DFT results

Zr2RuZn3 (space group No. 166) by DFT (r2SCAN) => electron occupation of the 4d subshell per zirconium atom 3.3, occupied Zr 4d band centre relative to E_F -1.85 eV, electron occupation of the 4d subshell per ruthenium atom 7.6, occupied Ru 4d band centre relative to E_F -2.40 eV, electron occupation of the 3d subshell per zinc atom 9.9, occupied Zn 3d band centre relative to E_F -7.39 eV